First-principles data

* Mg4PdZn2 [R-3m]: DFT-PBEsol (remark: without LO-TO splitting) highest-frequency Γ mode without LO–TO splitting 271 1/cm
* ZrTi2Sn2S10 [C2/m], sheet, 2 layers: rVV10 harmonic average of the effective mass of holes over crystal directions 0.381 m₀
* trigonal hafnium zirconium tin selenide (HfZr2SnSe8) [P-3m1], vanadium dopant on a tin site, 1 out of 4: HSE06+D3(BJ) (remark: doubtful: the moment doesn't fit the electron count, so bands are partly filled on this k-mesh) calculated largest spacing between adjacent energy levels near the Fermi level 0.650 eV, calculated HOMO-LUMO gap 0.000 eV, M_tot per cell 1.471 Bohr magnetons, maximum local spin moment 1.828 Bohr magnetons
* cubic intermetallic ZrAgPdSn [F-43m]: DFT-PBEsol calculated bandgap energy 0.00 eV
* tetragonal BaSr3Sb2O [I4mm], (100) face, t_film = 12.4 Å: DFT (LDA) workfunction 3.04 eV
* tetragonal hafnium iridium antimonide (HfIrSb) [P-42m]: PET-OMat-S (machine-learned potential) K0 144 GPa
* tetragonal calcium ruthenium carbide (CaRu2C2) [I4/mmm], neutral calcium on the ruthenium site, 25-atom supercell, elemental reference states: DFT-PBEsol formation energy 1.50 eV
* monoclinic rubidium mercury oxide (Rb4Hg2O) [C2/m]: DFT (LDA) electronic density of states near the Fermi level (within about 0.2 eV) 0.372 states/eV per atom
* monoclinic calcium tin oxide (Ca2Sn3O8) [C2/m], gallium dopant on a tin site (site 1 of 2), 1 out of 6: r²SCAN+rVV10 M_tot per cell 1 Bohr magnetons, maximum local spin moment 0.183 Bohr magnetons
* CsInBr3 [Fm-3m], (110) surface, 12.1 Å film: PET-OMat-S (machine-learned potential) E_surf 0.09 J/m2
* tetragonal intermetallic MnFeGa [I4mm], neutral manganese on the gallium site, 27-atom supercell, elemental reference states: DFT-r2SCAN (remark: doubtful: it includes the strain energy of another functional's geometry) formation energy 0.00 eV
* monoclinic intermetallic TaTiCo3Ru3 [Pm]: r²SCAN+rVV10 electronic density of states near the Fermi level (within about 0.4 eV) 1.151 states/eV per atom
* Mo3S2Se4 [Cm], sheet, 2 layers: HISS (remark: doubtful) CBM depth below vacuum 3.86 eV
* tetragonal intermetallic Pd3Cu2 [P4/mmm]: DFT-PBEsol K0 189 GPa
* Cd3SSe2 [Cc], (010) surface, 12.7 Å film: DFT-HSE06 valence band maximum below the vacuum level 6.31 eV
* rhombohedral rubidium dysprosium oxide (RbDyO2) [R-3m]: SOGGA calculated bandgap energy 0.00 eV